## wurtzite AlN (P63mc), Au on Al's site, charge +2, spin 1, about C3v symmetry, nucleus: Al with 4 N at 1.86 to 1.92 Å, 1.92 Å from the atom with the most spin, mean of 3 alike
r²SCAN on HSE06 geometries results
remark: the sign means little, as η is near 1
²⁷Al quadrupolar coupling constant: 6.78 MHz

## α-Al$_{2}$O$_{3}$, zirconium–chlorine defect pair ($\mathrm{Zr_{Al}}$–$\mathrm{Cl_{O}}$), charge +1, spin 1/2, about C1 symmetry, nucleus: Al with 5 O at 1.77 to 2.03 Å and 1 Cl at 2.13 Å, 4.09 Å from the atom with the most spin
DD-PBE0 on HSE06 geometries results
remark: the sign means little, as η is near 1
²⁷Al quadrupolar coupling constant: -5.68 MHz